We ran r2SCAN ΔSCF on r2SCAN+rVV10 geometries on a C atom (in C4H14N3Ti; bonded to 3 H and N; one of 4 alike) of the adsorbed product of the step N-Ti(NMe2)3* + NH3 → N-Ti(NH2)(NMe2)2* + HNMe2 (earlier: Ti(NMe2)4 binds at N-H and loses NMe2 as HNMe2) on NH2- and NH-covered beta-phase Si3N4(0001) (6.0 and 6.0 per nm², respectively) (coverage 0.67 per nm²) (remark: not checked against measurements; the product may have lower forms) and found that its C 1s core-level shift with respect to C bound to 3 H and N in gaseous Ti(NMe2)4 is -1.05 eV, its initial-state part of the C 1s shift (relative to C bonded to 3 H and N in gaseous Ti(NMe2)4) is -0.12 eV and its final-state (screening) part of the C 1s shift (relative to C bonded to 3 H and N in gaseous Ti(NMe2)4) is -0.93 eV.